Computed values

crystal & space group & case & functional & remark & result & experiment \\
\hline
Sn$_2$SiC & No. 160 & - & DFT-LDA & - & a 3.836 Å; cell parameter along the c axis 19.34 Å; theoretical density 5.607 g/cm3; mean nearest-neighbor separation 2.134 Å; shortest nearest-neighbor distance 1.870 Å & - \\
Nb2WMo2 & Fmm2 & (010) surface, 6.8 Å film & DFT (PBE) & - & work function 4.67 eV & - \\
GaAs & - & Hg-on-Ga substitution, 1 of 16 replaced & DFT (PBE) & - & a 5.791 Å; ⟨d⟩ from the doped site to its 4 NNs 2.621 Å; per-atom volume change ΔV/V$_0$ 1.210 % & - \\
SnWO$_5$ & No. 51 & H-on-O substitution (site 1 of 5), dopant: H, 10% & DFT-LDA & - & average DOS within approximately ±0.4 eV of the Fermi level 0.166 states/eV per atom & - \\
NaCuZn$_2$H$_6$ & No. 225 & - & DFT (PBEsol) & - & average DOS within approximately ±0.4 eV of the Fermi level 0.135 states/eV per atom & - \\
CoAl & - & film, in (100) orientation,, film thickness ~8 Å, plane indexed on the ordered lattice, Ga replacing the outermost Al atoms & WC & - & average DOS within approximately ±0.2 eV of the Fermi level 1.058 states/eV per atom; spin polarisation in the vicinity of the Fermi level -49.94 %; max. atomic spin moment m$_s$ 1.265 Bohr magnetons & - \\
t-ZrO$_2$ & - & (100) surface, 7.2 Å thick & HSE06@PBE & - & calculated band gap E$_g$ 5.42 eV & bulk ZrO2 (tetragonal, P42/nmc): band gap 5.8 eV \\
Sc$_3$In$_2$GaN$_6$ & No. 12 & - & DFT (PBEsol) & - & K$_0$ 201 GPa & - \\
Si-III & - & (001) surface, slab thickness 13.3 Å, H-passivated & DFT (PBE) & - & valence band maximum below the vacuum level 4.24 eV & - \\
W$_3$S$_5$Te & - & neutral W monovacancy (next to 6 S) in a sheet, 27-atom simulation cell & DFT (PBEsol) & doubtful & work function 4.75 eV & - \\
rock-salt YS & No. 225 & (001) surface, 21.8 Å thick & DFT-LDA & - & average DOS within approximately ±0.2 eV of the Fermi level 0.420 states/eV per atom & - \\
SnGe$_3$ & No. 156 & neutral Ge monovacancy (site 2 of 9), Sn-rich environment, 36 atoms per supercell & DFT (PBEsol) & - & E$_f$ 2.01 eV & - \\